DFT results

orthorhombic RuRhAl (No. 63); r²SCAN+rVV10; ΔHf: -0.25 eV/atom
cubic NbRuP (No. 216); OFR2; ΔHf: -0.62 eV/atom